{"formula": "hexagonal Ta₄SnC₂S", "sg": "P6̄m2", "xc": "PET-MAD-S 1.6 (machine-learned potential)", "bulk modulus [GPa]": 171}
{"formula": "rhombohedral Pt₄Cu₃", "sg": "R3", "xc": "MEAM (force field)", "bulk modulus [GPa]": 203}
{"formula": "monoclinic K₂Li₂HfSe₄", "sg": "C2/m", "xc": "HISS", "bulk modulus [GPa]": 34}
{"formula": "cubic LiAg₃", "sg": "Pm3̄m", "case": "using the PtAg₃ cell parameters", "xc": "vdW-DF-cx", "bulk modulus [GPa]": 81}
{"formula": "Mg5MnPt6", "sg": "Immm", "xc": "r²SCAN", "remark": "not the ground state", "bulk modulus [GPa]": 143}
{"formula": "monoclinic SrWF₆", "sg": "C2/m", "xc": "PET-MAD-S 1.6 (machine-learned potential)", "remark": "doubtful: it relaxed to a cell whose proportions differ from the given one's by over 8%", "bulk modulus [GPa]": 57}
{"formula": "monoclinic Li₂Tl₂SiS₆", "sg": "Cc", "xc": "SevenNet-0 (machine-learned potential)", "bulk modulus [GPa]": 21}
{"formula": "tetragonal HfCr₄Al₃", "sg": "P4/mmm", "xc": "PET-OMat-S (machine-learned potential)", "bulk modulus [GPa]": 112}
{"formula": "SrLi2Pd", "sg": "Cmcm", "xc": "r²SCAN", "bulk modulus [GPa]": 28}
{"formula": "cubic WNi₄Al", "sg": "F4̄3m", "case": "using the WMn₄Al cell parameters", "xc": "r²SCAN", "remark": "doubtful", "bulk modulus [GPa]": 192}
{"formula": "tetragonal MgIr₈", "sg": "I4/mmm", "xc": "MACE-MPA-0 (machine-learned potential)", "bulk modulus [GPa]": 340}
{"formula": "trigonal VW₃S₇Te", "sg": "P3m1", "xc": "r2SCAN+D3(BJ)", "bulk modulus [GPa]": 57}
{"formula": "triclinic C₄₂F₂₈", "sg": "P1̄", "xc": "SevenNet-0+D3(BJ) (machine-learned potential)", "remark": "doubtful: it relaxed to a cell whose proportions differ from the given one's by over 8%", "bulk modulus [GPa]": 9}
{"formula": "monoclinic Hf₂CrSi₂", "sg": "C2/m", "xc": "PET-OMat-S (machine-learned potential)", "bulk modulus [GPa]": 152}
{"formula": "monoclinic Sc₂InAgSe₄", "sg": "P2/m", "xc": "PET-MAD-S 1.6 (machine-learned potential)", "bulk modulus [GPa]": 50}
{"formula": "Zr3MoC4", "sg": "R-3m", "xc": "r²SCAN", "bulk modulus [GPa]": 258}
{"formula": "Sc2MnIr2NiAl2", "sg": "P-4m2", "xc": "GGA-PBEsol", "bulk modulus [GPa]": 160}
{"formula": "tetragonal ordered Zn₀.₂Hg₀.₈Se₀.₄Te₀.₆", "sg": "I4̄m2", "case": "using the CdHg₄Se₂Te₃ cell parameters", "xc": "GGA-PBEsol", "bulk modulus [GPa]": 38}
{"formula": "MnH2", "sg": "Fm-3m", "xc": "GGA-PBEsol", "bulk modulus [GPa]": 140}
{"formula": "tetragonal Sc₂Ni₄AlSi₃", "sg": "P4̄m2", "xc": "PET-OMat-S (machine-learned potential)", "bulk modulus [GPa]": 139}
{"formula": "trigonal SrTlO₆Br", "sg": "P312", "xc": "HSE", "bulk modulus [GPa]": 87}
{"formula": "orthorhombic Sc₃Hf₂TaIr₆", "sg": "Cmmm", "xc": "r²SCAN", "bulk modulus [GPa]": 184}
{"formula": "V11Fe", "sg": "Immm", "xc": "PET-OMat-S (machine-learned potential)", "bulk modulus [GPa]": 179}
{"formula": "monoclinic TiPtGe", "sg": "P2₁/m", "case": "using the VPtGe cell parameters", "xc": "SevenNet-l3i5 (machine-learned potential)", "remark": "doubtful: it relaxed to a cell whose proportions differ from the given one's by over 8%", "bulk modulus [GPa]": 127}